Computed values

Pmc21 AlGaN2(100) on P-6m2 WC(11-20) | r²SCAN+rVV10 (remark: an idealized interface; this method failed its lab check) | ion-relaxed inverse interfacial capacitance C<sub>i</sub>⁻¹ 0.2 m²/F | interface contribution to EOT (relaxed ions) 0.1 Å
aluminum fluoride (01-12)/rock-salt niobium nitride (100) stack | r²SCAN+rVV10 (remark: an idealized interface; this method failed its lab check) | ion-relaxed inverse interfacial capacitance C<sub>i</sub>⁻¹ -3.8 m²/F | interface contribution to EOT (relaxed ions) -1.3 Å
R-3m YOF(01-12) on Fm-3m Ag(111) | r²SCAN+rVV10 (remark: an idealized interface; this method failed its lab check) | ion-relaxed inverse interfacial capacitance C<sub>i</sub>⁻¹ 1.2 m²/F | interface contribution to EOT (relaxed ions) 0.4 Å
monoclinic zirconia(11-1)/niobium(100) stack | r²SCAN+rVV10 (remark: an idealized interface; this method failed its lab check) | ion-relaxed inverse interfacial capacitance C<sub>i</sub>⁻¹ -1.0 m²/F | interface contribution to EOT (relaxed ions) -0.3 Å
rhombohedral lanthanum aluminate (10-14) (distorted by relaxation)/molybdenum(110) stack | r²SCAN+rVV10 (remark: an idealized interface; this method failed its lab check) | ion-relaxed inverse interfacial capacitance C<sub>i</sub>⁻¹ 0.5 m²/F | interface contribution to EOT (relaxed ions) 0.2 Å
lanthanum oxybromide (001)/iridium oxide (110) stack | r²SCAN+rVV10 (remark: an idealized interface; this method failed its lab check) | ion-relaxed inverse interfacial capacitance C<sub>i</sub>⁻¹ 1.4 m²/F | interface contribution to EOT (relaxed ions) 0.5 Å
trigonal germanium dioxide (10-10)/palladium(111) stack | r²SCAN+rVV10 (remark: an idealized interface; this method failed its lab check) | ion-relaxed inverse interfacial capacitance C<sub>i</sub>⁻¹ -1.1 m²/F | interface contribution to EOT (relaxed ions) -0.4 Å
trigonal germanium dioxide (10-10)/iridium(111) stack | r²SCAN+rVV10 (remark: an idealized interface; this method failed its lab check) | ion-relaxed inverse interfacial capacitance C<sub>i</sub>⁻¹ -2.5 m²/F | interface contribution to EOT (relaxed ions) -0.9 Å
t-ZrO<sub>2</sub>(001)/SRO(101) stack | r²SCAN+rVV10 (remark: an idealized interface; this method failed its lab check) | ion-relaxed inverse interfacial capacitance C<sub>i</sub>⁻¹ 0.4 m²/F | interface contribution to EOT (relaxed ions) 0.1 Å
t-HfO<sub>2</sub>(101)/platinum(111) stack, which rearranged | r²SCAN+rVV10 (remark: it rests on a soft mode; an idealized interface; this method failed its lab check) | ion-relaxed inverse interfacial capacitance C<sub>i</sub>⁻¹ 0.6 m²/F | interface contribution to EOT (relaxed ions) 0.2 Å
calcium fluoride (111)/1L gallium selenide stack | r²SCAN+rVV10 (remark: an idealized interface; this method failed its lab check) | ion-relaxed inverse interfacial capacitance C<sub>i</sub>⁻¹ 5.2 m²/F | interface contribution to EOT (relaxed ions) 1.8 Å
lanthanum oxyfluoride (100)/nickel(110) stack | r²SCAN+rVV10 (remark: an idealized interface; this method failed its lab check) | ion-relaxed inverse interfacial capacitance C<sub>i</sub>⁻¹ 0.6 m²/F | interface contribution to EOT (relaxed ions) 0.2 Å